InPSe3S (P1)
functional: r²SCAN+rVV10 and r²SCAN
electron polaron coupling constant α: 1.38
electron polaron binding energy: 30 meV
e⁻ polaron eff. mass: 1.2 m₀
dimensionless Fröhlich hole–phonon coupling constant: 1.23
hole polaron binding energy: 27 meV
m_pol (holes): 0.87 m₀